* Rb3BiF6 (R3): vdW-DF-cx bulk elastic modulus 31 GPa
* Au3 Br6 Cs1 K2 (C2/m): hybrid DFT (HSE06) polycrystalline shear modulus in the Voigt-Reuss-Hill approximation 1.08 GPa, VRH-averaged elastic modulus E 3.10 GPa, ω_max(Γ) of the simulation cell 246.2 cm^-1, mixing energy relative to KAuBr2 and CsAuBr2 in the R-3m structure 1.572 meV per atom, Poisson's ratio (Voigt–Reuss–Hill average) 0.432, longitudinal sound velocity v_l (polycrystalline) 1.596 km s⁻¹